1. ordered SrSn0.75Si0.25 (Pmm2), +3% uniaxial deformation along [001]: r2SCAN meta-GGA lattice constant a 4.405 Å, lattice constant b 5.006 Å, c lattice constant 12.26 Å, mass density 4.515 g cm⁻³, avg. NN distance rNN 3.140 Å, shortest bond length from Si to its first coordination sphere 2.783 Å